Simulation summary

At the r2SCAN+rVV10 level, the reaction Ge-H* + BuSH → Ge-SBu* + H2 (BuSH = butanethiol) on H/Ge(100)-(2×1) at one H per dimer atom (1.28 nm² of surface per supercell) shows a bond distance of the new S-Ge bond in the final state of 2.22 angstrom.